aluminum nitride, vacancy–hydrogen complex (V_Al–H_i), charge -1, spin 1/2, about Cs symmetry, nucleus: Al with 4 N at 1.87 to 1.93 Å, 1.87 Å from the atom with the most spin, mean of 2 alike by r2SCAN on HSE06 geometries → quadrupole coupling constant C_Q(²⁷Al) 6.19 MHz, net spin within the atom's Voronoi cell -0.005 electrons
alpha-aluminum oxide (space group R-3c), carbon–vacancy complex (CAl–VAl), charge -1, spin 1/2, about C1 symmetry, nucleus: Al with 6 O at 1.89 to 1.95 Å, part of the defect, 5.84 Å from the atom with the most spin by DD-PBE0 on HSE06 geometries → quadrupole coupling constant C_Q(²⁷Al) 4.01 MHz, net spin within the atom's Voronoi cell 0.000 electrons